Calculated properties

palladium nickel silicide (PdNi3Si4) (No. 6), point defect Zn_{Ni} (site 3 of 3), with 16.7% zinc by vdW-DF-cx → electronic density of states near the Fermi level (within about 0.4 eV) 0.328 states/eV per atom
Pt (No. 225) by LAK → electronic density of states near the Fermi level (within about 0.4 eV) 1.524 states/eV per atom
TiTaAl6 intermetallic (No. 123), (001) biaxial strain, ε∥ = +1% by DFT (PBEsol) → electronic density of states near the Fermi level (within about 0.4 eV) 0.325 states/eV per atom
Hf2TaSi9C12 (No. 157) by DFT (PBE) (remark: doubtful) → electronic density of states near the Fermi level (within about 0.4 eV) 0.160 states/eV per atom
Li3Ga2 intermetallic (No. 166), point defect Cu_{Ga}, 1-in-14 replacement by DFT (PBEsol) → electronic density of states near the Fermi level (within about 0.4 eV) 0.207 states/eV per atom
LiAg intermetallic (No. 123) by DFT (PBEsol) → electronic density of states near the Fermi level (within about 0.4 eV) 0.303 states/eV per atom, polarization-averaged intraband plasma energy 7.658 eV, Drude ħω_p (ab-plane component) 7.674 eV, ħω_p,c 7.626 eV, bulk resistivity × MFP, directional mean 9.457 10⁻¹⁶ Ω m², ρλ figure of merit for basal-plane transport 9.406 10⁻¹⁶ Ω m²
Zr3NbO8 (Pmm2) by DFT (LDA) (remark: doubtful) → electronic density of states near the Fermi level (within about 0.4 eV) 0.298 states/eV per atom
Sn4GeSi3 (No. 160), (0001) biaxial strain, ε∥ = +1% by DFT (r2SCAN) → electronic density of states near the Fermi level (within about 0.4 eV) 0.155 states/eV per atom
tin silicide (Sn3Si) (No. 115) by DFT (r2SCAN) → electronic density of states near the Fermi level (within about 0.4 eV) 0.042 states/eV per atom
IrPt4 (I4/m) by DFT (PBE) → electronic density of states near the Fermi level (within about 0.4 eV) 1.467 states/eV per atom
Mg6HgSn intermetallic (No. 123) by DFT (PBE) → electronic density of states near the Fermi level (within about 0.4 eV) 0.387 states/eV per atom
yttrium tantalum silicide (YTaSi2) (No. 26) by revTPSS → electronic density of states near the Fermi level (within about 0.4 eV) 0.332 states/eV per atom